Calculated properties

At the r2SCAN shifted to the HSE06 gap level, Ba2CdWO6 in C2/m, #12 shows a lowest photon energy with direct absorption coefficient α_dir ≥ 1 μm⁻¹ of 4.85 eV, a computed absorption onset relative to the band gap of 0.23 eV, a lowest photon energy with direct absorption coefficient α_dir ≥ 10 μm⁻¹ of 4.94 eV, an absorption coefficient at 589 nm from direct transitions of 0.00 per μm and an ideal solar cell efficiency η (thickness L = 0.5 μm, direct absorption) of 0.0 %. At the r2SCAN level, Pd8CuAu3 in P1 shows a total DOS at the Fermi energy calculated with SOC of 1.15 per eV per atom. According to r2SCAN+rVV10 shifted to the HSE06 gap, CsLiNpBr5 in P-1, #2 has a lowest photon energy with direct absorption coefficient α_dir ≥ 1 μm⁻¹ of 3.80 eV, a computed absorption onset relative to the band gap of 0.28 eV, a lowest photon energy with direct absorption coefficient α_dir ≥ 10 μm⁻¹ of 5.01 eV, an absorption coefficient at 589 nm from direct transitions of 0.00 per μm and an ideal solar cell efficiency η (thickness L = 0.5 μm, direct absorption) of 0.3 %. At the r2SCAN level, TiNbMnRu in P4mm, #99 (remark: metallic, and in good metals electrons carry most of the heat) shows a K/μ of 2.12, a speed of sound (longitudinal) of 6.57 km/s, a v_t of 3.54 km/s, a mean sound speed of 3.95 km/s, a characteristic Debye temperature Θ of 484 K and a κ_L,min of 1.3 W/mK. According to r2SCAN+rVV10, Cs2Mn3S4 in Ibam, #72 has a principal component of the electric field gradient at the cesium site of -4.64 ×10²¹ V/m², an asymmetry parameter of the electric field gradient at Cs of 0.58, a Cs quadrupolar coupling constant C_Q (absolute value) of 0.385 MHz, a highest pure quadrupole resonance frequency of cesium of 0.079 MHz, a principal component of the electric field gradient at the sulfur site of -2.55 ×10²¹ V/m² and an asymmetry parameter of the electric field gradient at S of 0.43. According to HSE06, RbSi in P-43n, #218 has a computed E_g (direct) of 1.92 eV and a computed SOC-corrected band gap of 1.92 eV. At the r2SCAN level, MgCdCr4Se8 in F-43m shows a mean net atomic charge of Mg from Bader analysis of 1.65 e, a mean net atomic charge of Cd from Bader analysis of 0.81 e, a mean net atomic charge of Cr from Bader analysis of 1.29 e and a mean net atomic charge of Se from Bader analysis of -0.95 e. At the r2SCAN level, 1:2 ordered perovskite Ba3MgNb2O9 shows an average QTAIM atomic volume of Ba of 21.4 Å3, an average QTAIM atomic volume of Mg of 4.7 Å3, an average QTAIM atomic volume of Nb of 8.9 Å3 and an average QTAIM atomic volume of O of 13.2 Å3. According to r2SCAN, La2NiAs2 in P63/mmc has an interband part of Im ε(ω) at a photon energy of 0.5 eV of 1.8, an interband part of Im ε(ω) at a photon energy of 0.75 eV of 6.7, an interband part of Im ε(ω) at a photon energy of 1 eV of 17, an interband part of Im ε(ω) at a photon energy of 1.25 eV of 15, an interband part of Im ε(ω) at a photon energy of 1.5 eV of 11 and an interband part of Im ε(ω) at a photon energy of 2 eV of 18. At the r2SCAN level, YNi5Sn2 in Immm, #71 shows a real relative permittivity (n² − k²) at 633 nm of -5.1 and an optical dielectric constant (imaginary part, 633 nm) of 12. At the r2SCAN level, LaMg6Zn4 in P-6m2, #187 shows a hyperbolic window width of 0.00 eV and an absorptive part ε_2 of the interband dielectric function averaged from 800 to 2500 nm of 52. At the r2SCAN level, CaGa6Al2 in Immm shows a Ga 4s PDOS per atom integrated over occupied states of 1.1, an occupied Ga 4s band center relative to the Fermi level of -6.55 eV, a Ga 4p PDOS per atom integrated over occupied states of 2.3, an occupied Ga 4p band center relative to the Fermi level of -3.60 eV, an Al 3p PDOS per atom integrated over occupied states of 1.8 and an occupied Al 3p band center relative to the Fermi level of -4.99 eV. At the r2SCAN+rVV10 level, Rb2NaVS4 in Fddd, #70 shows an E_above_hull of 45 meV atom⁻¹, a cohesion energy of 3.81 eV atom⁻¹ and a density ρ of 2.60 g/cc. In experiments on MnMoO4 (C2/m), the formation enthalpy is -1192 kJ/mol (298 K). At the r2SCAN+U+rVV10 level, MnMoO4 in I-4 shows a formation energy of -1.90 eV atom⁻¹. At the r2SCAN level, AgAl3 in P-1, #2 shows an intensity reflection coefficient at 450 nm of 78 %, an intensity reflection coefficient at 550 nm of 76 %, an intensity reflection coefficient at 633 nm of 78 % and an intensity reflection coefficient at 650 nm of 78 %. At the r2SCAN+rVV10 level, the 121Sb Mössbauer spectrum of La2BiSb4 in P-4m2 shows an average Mössbauer isomer shift (IS) referenced to InSb of -0.57 mm/s. According to r2SCAN, TmMn4Al8 in I4/mmm, #139 has a principal component of the electric field gradient at the manganese site of -3.14 ×10²¹ V/m², an asymmetry parameter of the electric field gradient at Mn of 0.36, a Mn quadrupolar coupling constant C_Q (absolute value) of 25.1 MHz and a highest pure quadrupole resonance frequency of manganese of 7.34 MHz. According to r2SCAN+U, TlMgUCl6 in P-31c, #163 has an electron effective mass in the ab plane of 4.0 m₀ and an electron effective mass along the c axis of 16 m₀. At the r2SCAN level, Y2ZnIn2 in C2/m shows a (ρλ)_max (worst transport axis) of 30.1 ×10⁻¹⁶ Ω m² and a spin polarization of the current of 12 %. At the r2SCAN level, VW4Cr5 in P4/mmm shows an unscreened Drude plasma frequency ħω_p of 4.87 eV, a smallest principal value of unscreened ħω_p of 4.41 eV, an energy of the lowest plasmon mode of 17.37 eV, a solar absorptance α_s (opaque) of 39 %, a visible light transmittance of a 10 nm film of 13 % and a hyperbolic window width of 0.00 eV. At the r2SCAN level, ordered Ti2Ga0.5Al0.5 in C2/m, #12 shows an elastic stiffness constant C46 of 2.0 GPa. According to r2SCAN, Cs3Ag2YF9 in P-3m1 has a free-carrier plasma frequency of 0.52 eV, an rms Fermi velocity ⟨v_F²⟩^(1/2) of 0.94 ×10⁵ m/s, a figure of merit ρ_0λ of 206 ×10⁻¹⁶ Ω m², an ω_p,min of 0.30 eV, a ħω_p (max) of 0.59 eV and a ρλ product along the best axis of 168 ×10⁻¹⁶ Ω m². According to r2SCAN, Ti2WNi in P4/mmm, #123 has a shortest Ti–Ni bond length of 2.66 Å and a shortest Ti–W bond length of 2.69 Å. At the r2SCAN level, CaAg2O4 in Pbcm, #57 shows an Ag 4d PDOS per atom integrated over occupied states of 9.1, a centroid of the occupied Ag 4d PDOS (E_VBM = 0) of -3.86 eV, an O 2p PDOS per atom integrated over occupied states of 5.0 and a centroid of the occupied O 2p PDOS (E_VBM = 0) of -2.20 eV. According to r2SCAN+rVV10, Tl2PbNpS4 in P2/m has a m_h* along b of 0.26 m₀, a hole mass along an axis tilted 2° from [101] of 0.30 m₀ and a hole mass along an axis tilted 6° from [10−1] of 1.9 m₀. At the r2SCAN level, K4Pa3UO12 in Im-3m shows an E_VBM − E_VBM(opposite spin) of 1.66 eV and a spin splitting between the conduction band edges of 0.02 eV. At the r2SCAN level, Ti3GaO in Cmcm shows an O 2p PDOS per atom integrated over occupied states of 4.9 and an occupied O 2p band center relative to the Fermi level of -7.70 eV. According to r2SCAN, VPt12In3 in P4/mmm, #123 has a net magnetic moment μ of 0.05 μ_B/atom. At the r2SCAN level, TiTaNiPd in P4mm shows a free-carrier plasma frequency of 4.36 eV, an rms Fermi velocity ⟨v_F²⟩^(1/2) of 4.75 ×10⁵ m/s, a figure of merit ρ_0λ of 12.8 ×10⁻¹⁶ Ω m², an ω_p,min of 3.48 eV, a ħω_p (max) of 4.74 eV and a ρλ product along the best axis of 10.9 ×10⁻¹⁶ Ω m². At the r2SCAN+rVV10 level, C12H8CuN5S2 in P-1, #2 shows an elastic stiffness constant C44 of 9.8 GPa, an elastic stiffness constant C55 of 4.8 GPa, an elastic stiffness constant C66 of 2.9 GPa, an elastic stiffness constant C14 of 2.2 GPa, an elastic stiffness constant C15 of -0.1 GPa and an elastic stiffness constant C16 of -1.5 GPa. According to r2SCAN, Y2IrCu3Ga4 in P-4m2, #115 has a principal component of the electric field gradient at the yttrium site of 1.44 ×10²¹ V/m² and an asymmetry parameter of the electric field gradient at Y of 0.79. At the r2SCAN level, Ra2PaTiO6 in Fm-3m, #225 shows a principal component of the electric field gradient at the oxygen site of -0.62 ×10²¹ V/m², an asymmetry parameter of the electric field gradient at O of 0.13, an O quadrupolar coupling constant C_Q (absolute value) of 0.386 MHz and a highest pure quadrupole resonance frequency of oxygen of 0.115 MHz.